DFT results

- As<sub>4</sub>Se<sub>3</sub>S<sub>3</sub> (Pmc2<sub>1</sub>): an independent-particle absorption spectrum (r2SCAN, shifted to HSE06's gap) calculated blueshift of the optical absorption onset from the electronic band gap 0.09 eV, 589 nm birefringence 1.503, refractive index at a wavelength of 589 nm 4.98; vs experiment: As4Se3S3 (amorphous): refractive index = 2.62 (at 1550 nm)
- Ba<sub>3</sub>Hf<sub>2</sub>O<sub>7</sub> (I4/mmm), gap: HSE06, wavelength: 589, thickness: 500: an independent-particle absorption spectrum (r2SCAN, shifted to HSE06's gap) calculated blueshift of the optical absorption onset from the electronic band gap 0.15 eV, refractive index at a wavelength of 589 nm 2.02, 589 nm birefringence 0.025
- In<sub>2</sub>V<sub>2</sub>O<sub>7</sub> (C2/m), gap: HSE06, wavelength: 589, thickness: 500: an independent-particle absorption spectrum (r2SCAN+U, shifted to HSE06's gap) calculated blueshift of the optical absorption onset from the electronic band gap 0.18 eV, refractive index at a wavelength of 589 nm 2.65, 589 nm birefringence 1.392
- AgFe<sub>2</sub>Mo<sub>3</sub>O<sub>12</sub> (P-1), gap: HSE06, wavelength: 589, thickness: 30: an independent-particle absorption spectrum (r2SCAN+U, shifted to HSE06's gap) calculated blueshift of the optical absorption onset from the electronic band gap 0.04 eV, refractive index at a wavelength of 589 nm 2.21, 589 nm birefringence 0.169
- CdZn<sub>7</sub>Se<sub>8</sub> (F-43m): an independent-particle absorption spectrum (r2SCAN, shifted to HSE06's gap) calculated blueshift of the optical absorption onset from the electronic band gap 0.03 eV
- Na5AsSe4Br2 (Amm2), gap: G0W0, wavelength: 589, thickness: 500: an independent-particle absorption spectrum (r2SCAN, shifted to G0W0's gap) calculated blueshift of the optical absorption onset from the electronic band gap 0.50 eV, refractive index at a wavelength of 589 nm 1.96, 589 nm birefringence 0.060
- Sr<sub>3</sub>Si<sub>2</sub>As<sub>4</sub> (C2/c), gap: HSE06, wavelength: 589, thickness: 500: an independent-particle absorption spectrum (r2SCAN, shifted to HSE06's gap) calculated blueshift of the optical absorption onset from the electronic band gap 0.37 eV, refractive index at a wavelength of 589 nm 3.58, 589 nm birefringence 0.388
- o-phosphoric anhydride: an independent-particle absorption spectrum (r2SCAN, shifted to HSE06's gap) calculated blueshift of the optical absorption onset from the electronic band gap 0.38 eV, 589 nm birefringence 0.048, refractive index at a wavelength of 589 nm 1.58; vs experiment: size of the birefringence = 0.044 (orthorhombic (metastable)), refractive index = 1.578 (O-form, orthorhombic, at 589 nm, middle principal value)
- wurtz-stannite Cu<sub>2</sub>CdSiSe<sub>4</sub>, gap: own, wavelength: 589, thickness: 500: DFT (r2SCAN) calculated blueshift of the optical absorption onset from the electronic band gap 0.15 eV, calculated Kane energy E<sub>P</sub> of the lowest direct interband transition 1.30 eV, refractive index at a wavelength of 589 nm 2.95, 589 nm birefringence 0.129
- Ruddlesden-Popper Ba2SnO4 (I4/mmm), gap: HSE06, wavelength: 589, thickness: 500: an independent-particle absorption spectrum (r2SCAN, shifted to HSE06's gap) calculated blueshift of the optical absorption onset from the electronic band gap 0.39 eV, refractive index at a wavelength of 589 nm 1.98, 589 nm birefringence 0.043
- Pb<sub>5</sub>Bi<sub>2</sub>Te<sub>8</sub> (P-3m1), gap: own, wavelength: 589, thickness: 500: DFT (r2SCAN) calculated blueshift of the optical absorption onset from the electronic band gap 0.22 eV, calculated Kane energy E<sub>P</sub> of the lowest direct interband transition 0.39 eV, refractive index at a wavelength of 589 nm 7.45, 589 nm birefringence 0.213
- 4H-ZnS (P63mc), gap: G0W0, wavelength: 589, thickness: 500: an independent-particle absorption spectrum (r2SCAN, shifted to G0W0's gap) calculated blueshift of the optical absorption onset from the electronic band gap 0.03 eV, refractive index at a wavelength of 589 nm 2.32, 589 nm birefringence 0.009; vs experiment: ZnS (wurtzite, P63mc): size of the birefringence = 0.02; ZnS (zincblende, F-43m): refractive index = 2.4 (300 K)
- disodium hexatitanate (C2/m), gap: HSE06, wavelength: 589, thickness: 500: an independent-particle absorption spectrum (r2SCAN, shifted to HSE06's gap) calculated blueshift of the optical absorption onset from the electronic band gap 0.00 eV, refractive index at a wavelength of 589 nm 2.17, 589 nm birefringence 0.119
- hexagonal lanthanum sesquioxide (P-3m1): an independent-particle absorption spectrum (r2SCAN, shifted to HSE06's gap) calculated blueshift of the optical absorption onset from the electronic band gap 0.36 eV, 589 nm birefringence 0.026, refractive index at a wavelength of 589 nm 2.08; vs experiment: refractive index = 2.03 (at 589 nm)
- CaGeO3 wollastonite (P-1): an independent-particle absorption spectrum (r2SCAN, shifted to HSE06's gap) calculated blueshift of the optical absorption onset from the electronic band gap 0.24 eV, 589 nm birefringence 0.045, refractive index at a wavelength of 589 nm 1.70
- Ti<sub>9</sub>SnO<sub>20</sub> (C2/m): an independent-particle absorption spectrum (r2SCAN, shifted to HSE06's gap) calculated blueshift of the optical absorption onset from the electronic band gap 0.55 eV, 589 nm birefringence 0.204, refractive index at a wavelength of 589 nm 2.47